| compound | space group | system | functional | remark | result |
|---|---|---|---|---|---|
| densified glassy SiO$_2$ | - | one CO2 molecule, at one cell's bottleneck, in a ring of 9 Si and 9 O atoms, centred 1.87 Å from the nearest atom of the undisturbed glass, closest contact O to O 2.25 Å, at the transition state | r2SCAN+rVV10 | the glass is a bond-switching model | atoms-in-molecules (AIM) net molecular charge -0.07 e; longest intramolecular bond length 1.164 angstrom; maximum displacement d$_{max}$ of any glass atom 0.50 angstrom; strain energy E$_{strain}$ of the host glass 1.21 eV |
| the transition state in the aqueous oxidation of the Ge-Ge bond of GeH2(GeH3)-GeH3 (a cluster model of germanium) by HOCl | - | 3 further explicit waters, etchant at 1 mol/L, one-step oxidation; at this point: 2 Ge-O bonds form, Ge-Ge breaks, O-Cl breaks and H transfer | ωB97M-V/SMD//B3LYP-D4 | - | WBI(Ge–Ge_leaving) 0.70; IAO atomic charge at the Ge centre 0.25 e; net atomic charge of the leaving Ge from IAO population analysis 0.38 e; forming-bond Ge–O Wiberg index 0.23 |
| SiO$_2$-covered 4H-SiC(11$\bar{2}$0) | - | Si atom (bonded to 1 O at 1.65 Å and 3 C at 1.84 to 1.89 Å; 1.9 Å from the defect's centre; 0.8 Å into the 4H-SiC from the interface) at a C dangling bond (backed by three Si) (charge 0; spin moment 1 μB; 0.9 Å into the 4H-SiC from the interface) in a stack | r2SCAN ΔSCF on HSE06 geometries | atoms' shifts narrowly missed their lab check; one small model of the interface; the mean of any spin-split line; the frozen core made Si's shifts 12% too large in test molecules | Si 2p CLS vs. the mean BE inside defect-free 4H-SiC 0.55 eV |
| gaseous chd | - | name: 1,3-cyclohexadiene | PBE0-D3(BJ)//ωB97X-D3(BJ) | - | first vertical ionization energy 8.10 eV; adiabatic IP 7.80 eV |
| symmetric [1$\bar{1}$0] tilt boundary Σ19 (116) with W solute in its core in body-centred cubic Mo | - | replacing Mo, 1.63 solute atoms per nm² | r2SCAN meta-GGA | the solute's site lies off the boundary plane | minimum W–Mo separation 2.68 angstrom; W solute Bader net charge -0.13 e; grain boundary expansion relative to the clean boundary, measured along the boundary normal 0.00 angstrom |
| H–Si(100)(2×1) with one Si–H bond per dimer atom | - | band of the bend of SiH bonded to three Si (4 modes per cell) at the reacting site after the step Si-H* + RuCp2 → Si-Ru(C5H5)* + CpH, A$_{cell}$ = 1.2 nm² | DFT (PBEsol) | the product may have lower forms | intensity-weighted band centre (harmonic) 590 1/cm |
| Au on N's site in free-standing monolayer h-BN | - | - | rev-vdW-DF2 | not checked against measurements | formation energy when neutral (from fcc Au and N2 gas) 7.54 eV |
| a-InGaZnO (In:Ga:Zn = 2:3:1) | - | O atom (bonded to 1 In, 1 Ga and 1 Zn; 3.83 Å from the defect) at an O vacancy holding one H (charge -1; as H on metal; the missing O was bonded to 2 In, 1 Ga and 1 Zn; nearest metals In at 1.5 Å, In at 1.8 Å, In at 2.6 Å, In at 2.8 Å and Ga at 3.4 Å) | r2SCAN meta-GGA | such values missed their lab check; a learned potential made the glass; metals trap two of the electrons, and in HSE06 such forms are almost never as stable as charge +1 | ¹⁷O QCC (C_Q) -4.75 MHz; EFG asymmetry parameter η 0.89 |
| cyclo[CH(SiH3)CHCHCHCH] adsorbed on Si-terminated tetragonal MoSi2(112) | - | - | r2SCAN+rVV10//rev-vdW-DF2 | the same calculation in rev-vdW-DF2 missed its lab check | adsorption energy, with more negative values meaning stronger binding -1.80 eV; formation energy taking SiH$_4$(g), CH$_4$(g) and H$_2$(g) as reference states 4.97 eV |
| La-doped rutile TiO$_2$ with 2 La replacing Ti and 1 O vacancy per 8 formula units | - | most energetically favorable configuration examined, (101) film epitaxially constrained to the MoO$_2$ lattice, symmetry P1, ideal rutile parent-cell axes | r2SCAN+rVV10 | not checked against measurements; the rutile cell is probably only metastable; the rutile cell is partly reconstructed; for one orientation of the dopants | lattice parameter a 4.931 angstrom; b 4.862 angstrom; c lattice parameter 3.180 angstrom; volume per formula unit 36.92 Å3; largest deviation of α, β or γ from 90° 11.8 deg |
| amorphous InGaZnO4 | - | O atom (bonded to 1 Ga and 2 Zn; 2.54 Å from the defect) at interstitial H (charge +1; as a hydroxyl; nearest metals Ga at 2.3 Å, In at 2.6 Å, Ga at 2.6 Å, Zn at 2.7 Å and Ga at 2.9 Å) | HSE06 on r2SCAN geometries | such values missed their lab check; a learned potential made the glass | ¹⁷O QCC (C_Q) 5.40 MHz |
| clean α-Al$_2$O$_3$(0001) surface with an adsorbed Bi_2 cluster | - | lowest-energy structure lying parallel to the surface | r2SCAN+rVV10 | the flat form isn't level | shortest Bi-Bi bond length in the cluster 2.76 angstrom; min. distance to a surface oxygen atom 2.32 angstrom; cluster charge by Bader (QTAIM) partitioning 0.04 e; net spin magnetisation of the cluster by Hirshfeld partitioning 0.0 Bohr magnetons; metal–support adhesion energy of the whole cluster, with the free cluster held in its adsorbed shape (positive if bound) 1.43 eV |
| clean ruthenium (0001) surface | - | reaction Ru(EtCp)(dmpd) → C14H19Ru* + H* (by C-H scission; Ru(EtCp)(dmpd) = (2,4-dimethylpentadienyl)(ethylcyclopentadienyl)ruthenium) at a full inhibitor layer of butanal (bound by butanal → C4H7O* + ½ H2; 3.8 per nm²), less one molecule per cell,, 1.57 nm² supercell, gas pressure 10 Pa | transition-state theory on r2SCAN+rVV10 | not checked against measurements; with estimated vibrations | Arrhenius activation energy at 250 °C, relative to the adsorbed state 0.33 eV; log10 A (s⁻¹), reaction from the adsorbed state, 250 °C 14.0; log10 of the rate constant from the adsorbed state in s⁻¹ at 250 °C 10.8; base-10 logarithm of the reverse rate coefficient in s⁻¹ at 250 °C 5.6; log10 of the reaction probability per impingement at T = 250 °C -2.0 |
| hexagonal gallium nitride | - | Ga-site In (In$_\text{Ga}$), isotropic average, with 1e20 neutral defects per cm³ | PBEsol (partly with r2SCAN force constants) + T-matrix and Boltzmann transport | the same calculation in r2SCAN missed its lab check | lattice thermal conductivity κ$_L$ at 300 K for a boundary mean free path of 20 nm 17.6 W/(m·K); lattice thermal conductivity κ$_L$ at 300 K for a boundary mean free path of 100 nm 41.6 W/(m·K); lattice thermal conductivity κ$_L$ at 300 K for a boundary mean free path of 1000 nm 82.8 W/(m·K) |
| polar orthorhombic (Pca21) ZrO2 with Sc on 6.25% of the cation sites and Nb on 6.25% of the cation sites | - | stress-free, one quasi-random Zr28Sc2Nb2O64 cell, uniform polarization reversal with oxygen crossing the cation planes, through Pbcm | HSE06 on r2SCAN+rVV10 geometries | - | calculated electronic band gap (at the transition state) 4.75 eV |
| m-zirconia | - | complex formed by Zr-site Al and an O monovacancy (Al$_\text{Zr}$–V$_\text{O}$), charge +1, on the O site with 3 Zr at 2.05 to 2.16 Å, atom: Zr with 6 O at 2.04 to 2.22 Å, 2.3 Å from the defect | PBEsol ΔSCF on r2SCAN geometries | such values missed their lab check, which had only other elements | E$_B$(Zr 3d) − E$_B$(Zr 3d, perfect crystal) 0.32 eV |
| zinc-blende gallium arsenide | - | Ga-site Ti (Ti$_\text{Ga}$), ground-state configuration in each charge state | HSE06 hybrid DFT | - | variation in defect formation energy with Fermi level at the top of the valence band, charge state +1, isotropic volume change of -1.5% 36 meV; variation in defect formation energy with Fermi level at the top of the valence band, charge state +1, isotropic volume change of +1.5% -34 meV; ΔE$_f$ at -2% biaxial strain in the (001) plane, lowest-energy defect orientation, q = +1, E$_F$ = E$_{VBM}$ 119 meV; ΔE$_f$ at +2% biaxial strain in the (001) plane, lowest-energy defect orientation, q = +1, E$_F$ = E$_{VBM}$ 74 meV; E$_{form}$(ε = -1%) − E$_{form}$(ε = 0), uniaxial σ ∥ [110], q = +1, E$_F$ = E$_V$, lowest-energy orientation 70 meV; E$_{form}$(ε = +1%) − E$_{form}$(ε = 0), uniaxial σ ∥ [110], q = +1, E$_F$ = E$_V$, lowest-energy orientation 18 meV |
| gas-phase dissociative electron attachment e⁻ + BMeCl2 → BMeCl⁻ + Cl | - | - | r2SCAN-D4//ωB97X-D3(BJ) | not checked against measurements | 0 K thermochemical limit for the reaction 4.71 eV |
| one Cs atom on free-standing pristine monolayer 1T-HfS2 | - | - | RPBE on r2SCAN+rVV10 geometries | the same calculation in r2SCAN+rVV10 missed its lab check; may not be converged | E$_{TS}$ − E$_{free}$ atom for penetration through the sheet 5.33 eV |
| 4H-silicon carbide | P6$_3$mc | complex formed by Si-site Al and a C monovacancy (Al$_\text{Si}$–V$_\text{C}$), 4H polytype, charge -2, spin 1/2, on the hexagonal site of Si and the quasi-cubic site of C, about Cs symmetry, nucleus: Si with 4 C at 1.87 to 1.90 Å, 3.13 Å from the atom with the most spin, mean of 2 alike | HSE06 hybrid DFT | rough, as it's sensitive to the k-mesh; the isotropic part lacks core polarization | weakest principal silicon-29 hyperfine coupling -7.39 MHz; median-magnitude eigenvalue of A(²⁹Si) -7.92 MHz; ²⁹Si principal hyperfine coupling constant of largest magnitude -14.7 MHz |
| reaction Si2* → 2 Si* on Si-terminated MnP-type RhSi(011) (axes b < a < c) | - | - | harmonic transition-state theory on RPBE//rev-vdW-DF2 | - | log10 k$_f$(200 °C) in s⁻¹ 12.0; log10 k$_f$(300 °C) in s⁻¹ 12.1; log10 k$_f$(400 °C) in s⁻¹ 12.2; common logarithm of the rate constant of the back reaction in s⁻¹ per site, at 300 °C and unit coverages 7.0 |
| the reaction SiBr2CH3* → CH3* + SiBr2* on Si-terminated C54-TiSi2(111) | - | - | harmonic transition-state theory on r2SCAN+rVV10//rev-vdW-DF2 | the same calculation in rev-vdW-DF2 missed its lab check on barriers | log10 k$_f$(200 °C) in s⁻¹ 3.0; log10 k$_f$(300 °C) in s⁻¹ 4.7; log10 k$_f$(400 °C) in s⁻¹ 5.8; common logarithm of the rate constant of the back reaction in s⁻¹ per site, at 300 °C and unit coverages 7.2 |
| amorphous In-Ga-Zn oxide (In:Ga:Zn = 1:1:2) | - | In atom (with a share of the trapped electrons; neighbours O at 2.14, 2.15 and 2.26 Å; nearest metal Zn at 2.53 Å; 2.33 Å from the defect) at an O vacancy holding one H (charge -1; as H on metal; the missing O was bonded to 1 In, 1 Ga and 2 Zn; nearest metals Zn at 2.1 Å, In at 2.3 Å, Zn at 2.3 Å, Ga at 2.5 Å and Ga at 3.4 Å) | LAK on r2SCAN geometries | such values missed their lab check, which had only other elements; a learned potential made the glass; metals trap two of the electrons, and in HSE06 such forms are almost never as stable as charge +1; includes a lasting rearrangement of the glass | ¹¹⁵In quadrupole coupling C_Q (eQV_zz/h) -335 MHz; EFG asymmetry parameter η 0.41 |
| the reaction TiI* + H* → Ti* + HI* on Al-terminated γ-TiAl(110) | - | - | harmonic transition-state theory on r2SCAN+rVV10//rev-vdW-DF2 | the same calculation in rev-vdW-DF2 missed its lab check on barriers; the energy of spin polarization is rev-vdW-DF2's; no saddle was found on the path; the slab's lower magnetic state isn't used | log10 of the forward reaction rate per site in s⁻¹ at unit coverages and 200 °C -15.8; log10 of the forward reaction rate per site in s⁻¹ at unit coverages and 300 °C -10.5; log10 of the forward reaction rate per site in s⁻¹ at unit coverages and 400 °C -6.7 |